r²SCAN run on Ba3OS2 (P-3m1) finished: min. optical phonon freq. at Γ (imag. as negative) = 54.20 cm^-1
PBEsol run on MoCuAl (I4mm) finished: min. optical phonon freq. at Γ (imag. as negative) = 143.2 cm^-1